Computed values

1. sinoite (Si2N2O), substitutional boron impurity at the silicon site, in its lowest form at each charge: DD-r2SCAN (remark: not checked against measurements) transition level ε(0/-1) measured from the VBM 2.01 eV, rate of change with pressure of E_T − E_V for the (0/-1) level 12 meV/GPa, linear pressure coefficient of E_CBM − ε(0/-1) 51 meV/GPa
2. Rb–Sr pair (neutral atoms, isolated), lowest electronic state found, relative to the separate atoms: scalar-relativistic PBE0 (remark: not checked against measurements) V(r = 0.7 Å) 705.9 eV, V(r = 0.8 Å) 448.0 eV, V(r = 0.9 Å) 298.1 eV, V(r = 1 Å) 203.3 eV, V(r = 1.1 Å) 141.5 eV, V(r = 1.2 Å) 99.89 eV